clean AlN(11-20) surface, reaction AsH3(g) → AsH2* + H* (dissociative adsorption; AsH2 goes to the Al atom and H to the N atom) at two bonded surface atoms (bare Al and bare N), 1.07 nm² surface cell by r2SCAN+rVV10 => newly formed As–Al bond distance in the final state 2.47 Å, newly formed H–N bond distance in the final state 1.02 Å